Simulation summary

cubic Hf3N4 (I-43d), Rh substituting for Hf, 1 in 12 | r2SCAN meta-GGA | calculated widest gap near the Fermi level: 0.961 eV | calculated gap between filled and empty levels: 0.000 eV [lab value: undoped Hf3N4 (cubic Th3P4 type, I-43d): band gap = 1.8 eV (nearly direct; spectroscopy combined with theory, soft X-ray spectroscopy)]
NaAgTl2F6 (R3), Cl substituting for F (2-fold site), 1 in 18 | OFR2 | calculated widest gap near the Fermi level: 1.855 eV | calculated gap between filled and empty levels: 1.855 eV
YSc₄InN₆ (P3̄m1) | evGW0@r2SCAN | calculated widest gap near the Fermi level: 1.155 eV | calculated gap between filled and empty levels: 1.155 eV
In3AlAs2Sb2 (Pmm2) | HSE06 hybrid DFT | calculated widest gap near the Fermi level: 0.492 eV | calculated gap between filled and empty levels: 0.492 eV
Ca6ZrSe8 (Fm-3m), neutral Ca vacancy, 30-atom cell | GGA-PBEsol | calculated widest gap near the Fermi level: 1.546 eV | calculated gap between filled and empty levels: 0.000 eV
InSb₅Te₉ (P3m1) | HSE06 hybrid DFT | calculated widest gap near the Fermi level: 0.248 eV | calculated gap between filled and empty levels: 0.248 eV
monazite-type CaSeO₄, F substituting for O (FO) (site 4 of 4), 1 in every 16 substituted | TASK | calculated widest gap near the Fermi level: 3.729 eV | calculated gap between filled and empty levels: 1.249 eV
Ga₂AlAsSb₂ (P2), Sn substituting for Sb (SnSb) (site 3 of 3), 1 in every 8 substituted | DD-RSH-CAM (remark: doubtful) | calculated widest gap near the Fermi level: 0.277 eV | net spin moment of the cell: 0.500 μB | largest spin moment on one atom: 0.077 μB
CaGe₂O₅ (P1̄) | DFT-LDA | calculated widest gap near the Fermi level: 2.758 eV | calculated gap between filled and empty levels: 2.758 eV
BaInVF₆ (P3m1), neutral Ba interstitial (Baᵢ), 27-atom simulation cell | HSE06 hybrid DFT | calculated widest gap near the Fermi level: 2.167 eV | calculated gap between filled and empty levels: 0.176 eV | net spin moment of the cell: 8 μB | largest spin moment on one atom: 2.265 μB
Mg₃Zn₃S₄Te₂ (P3m1) | r2SCAN+rVV10 | calculated widest gap near the Fermi level: 0.616 eV | calculated gap between filled and empty levels: 0.616 eV
In₂Ti₂O₇ (C2/m), P substituting for O (PO) (2-fold site), 1 in every 21 substituted | GGA-PBEsol (remark: doubtful) | calculated widest gap near the Fermi level: 1.140 eV
K2BaCuN6O12 (Fmmm), neutral N vacancy (site 2 of 3), 44-atom cell | r2SCAN+rVV10 | calculated widest gap near the Fermi level: 0.702 eV | calculated gap between filled and empty levels: 0.702 eV
RbKAlF5 (Pmmm), Cl substituting for F (2-fold site), 1 in 20 | vdW-DF3-opt1 | calculated widest gap near the Fermi level: 5.388 eV | calculated gap between filled and empty levels: 5.388 eV
Sc2Ni2O7 (Fd-3m), Co substituting for Ni, 1 in 8 | HSE06 hybrid DFT | calculated widest gap near the Fermi level: 2.060 eV | calculated gap between filled and empty levels: 2.060 eV | net spin moment of the cell: 1 μB | largest spin moment on one atom: 1.017 μB
tetragonal scheelite BiVO₄ (I4₁/a), Ag substituting for vanadium (Ag_V), 1 in every 4 substituted | HSE06 hybrid DFT | calculated widest gap near the Fermi level: 1.470 eV | calculated gap between filled and empty levels: 0.372 eV | net spin moment of the cell: 0.000 μB | largest spin moment on one atom: 0.001 μB
Mg₂Zn₅Te₇ (Imm2), neutral missing Te atom (VTe) (site 2 of 4), 28-atom simulation cell | GGA-PBEsol | calculated widest gap near the Fermi level: 1.293 eV | calculated gap between filled and empty levels: 1.293 eV
Ag2HgSnSe4 (Pmn21) | PBEsol0 | calculated widest gap near the Fermi level: 0.938 eV | calculated gap between filled and empty levels: 0.938 eV
Ca2SnO4 (Pbam), Zn substituting for Sn, 1 in 4 | r2SCAN+rVV10 | calculated widest gap near the Fermi level: 2.720 eV | calculated gap between filled and empty levels: 0.000 eV [lab value: undoped Ca2SnO4 (Pbam): band gap = 5.05 eV]
RbGdTe₄ (P4/nbm), S substituting for Te (STe), 1 in every 16 substituted | HSE06 hybrid DFT | calculated widest gap near the Fermi level: 0.763 eV | calculated gap between filled and empty levels: 0.763 eV | net spin moment of the cell: 28 μB | largest spin moment on one atom: 7.099 μB
Sb3AsS6, neutral As vacancy in a sheet, 40-atom cell | GGA-PBEsol | calculated widest gap near the Fermi level: 0.996 eV | calculated gap between filled and empty levels: 0.000 eV
ScGaAl₄N₆ (P3m1), neutral missing Al atom (VAl) (site 3 of 4), 36-atom simulation cell | PBE0 (remark: doubtful) | calculated widest gap near the Fermi level: 1.878 eV
Cd₇ZnS₂Se₆ (Pm), Ag substituting for Cd (AgCd) (site 4 of 7), 1 in every 14 substituted | GGA-PBEsol | calculated widest gap near the Fermi level: 0.449 eV | calculated gap between filled and empty levels: 0.000 eV
kyanite (Al₂SiO₅), Sn substituting for Si (SnSi) (site 2 of 2), 1 in every 4 substituted | HSE06 hybrid DFT | calculated widest gap near the Fermi level: 6.030 eV | calculated gap between filled and empty levels: 6.030 eV [lab value: undoped Al2SiO5 (kyanite, P-1): band gap = 9.4 eV (300 K, normal-incidence specular reflectance)]
ordered AlP₀.₅As₀.₅ (P3m1) | TPSSh | calculated widest gap near the Fermi level: 2.343 eV | calculated gap between filled and empty levels: 2.343 eV
CsNaTlBi (R3m), Se substituting for Bi (SeBi), 1 in every 8 substituted | HSE06 hybrid DFT | calculated widest gap near the Fermi level: 0.330 eV | calculated gap between filled and empty levels: 0.330 eV | net spin moment of the cell: 1 μB | largest spin moment on one atom: 0.116 μB
InAlPSb (Pmc2₁) | r2SCAN meta-GGA | calculated widest gap near the Fermi level: 0.846 eV | calculated gap between filled and empty levels: 0.846 eV
In6AlP7 (R3m) | GGA-PBEsol | calculated widest gap near the Fermi level: 0.786 eV | calculated gap between filled and empty levels: 0.786 eV
Ag₂Al₂S₃Se (C2) | mBJ | calculated widest gap near the Fermi level: 2.846 eV | calculated gap between filled and empty levels: 2.846 eV
Cu₂ZnSnS₄ (P4̄2c) | HSE06 hybrid DFT | calculated widest gap near the Fermi level: 1.289 eV | calculated gap between filled and empty levels: 1.289 eV
Mg₂NiO₃ (P3̄m1), neutral missing Mg atom (VMg), 54-atom simulation cell | GGA-PBEsol | calculated widest gap near the Fermi level: 0.632 eV | calculated gap between filled and empty levels: 0.044 eV
cubic CaSiO₃ perovskite (Pm3̄m), Mo substituting for Si (MoSi), 1 in every 8 substituted | GGA-PBEsol | calculated widest gap near the Fermi level: 2.139 eV | calculated gap between filled and empty levels: 0.000 eV